## ordered Sc$_{0.6}$Ga$_{0.4}$N (No. 12), (100) facet, slab thickness = 9.0 Å
PBEsol results
surface energy: 2.71 J/m²

## FeNiZnSn (P4mm), (110) surface, 8.6 Å film
MACE-MPA-0 (machine-learned potential) results
surface energy: 0.53 J/m²

## ordered CdS$_{0.2}$Te$_{0.8}$ (No. 160), (11$\bar{2}$0) facet, slab thickness = 9.2 Å
PET-MAD-S 1.6 (machine-learned potential) results
surface energy: 0.25 J/m²

## ZrSi2 (Cmcm), (110) surface, 14.3 Å film
PET-OMat-S (machine-learned potential) results
surface energy: 1.70 J/m²

## Ta2AsP (Imm2), (010) surface, 5.1 Å film
SevenNet-l3i5 (machine-learned potential) results
surface energy: 2.12 J/m²

## rock-salt BaO (Fm-3m), (110) surface, 9.8 Å film
rigid-ion Morse (force field) results
surface energy: 1.00 J/m²

## Al (Fm-3m), (001) surface, 22.2 Å film
PBE results
surface energy: 0.96 J/m²
measured: Al (fcc, Fm-3m): mean surface energy 1.1 J/m²

## Cu (Fm-3m), (311) surface, 10.7 Å film
PBEsol results
surface energy: 1.93 J/m²
measured: Cu (Fm-3m): mean surface energy 1.65 J/m² (solid-vapour)

## RuCuAl$_2$ (No. 123), (110) facet, slab thickness = 4.3 Å
PBEsol results
surface energy: 1.92 J/m²

## In2GaAl2P5 (R3m), (11-20) surface, 8.0 Å film
LAK results
remark: doubtful: it includes the strain energy of another functional's geometry
surface energy: 0.82 J/m²

## NiB (No. 63), (001) facet, slab thickness = 7.4 Å
PBEsol results
surface energy: 2.84 J/m²

## tetragonal LaVO4 (I41/amd), (100) surface, 7.5 Å film
r2SCAN results
remark: doubtful: it includes the strain energy of another functional's geometry
surface energy: 0.52 J/m²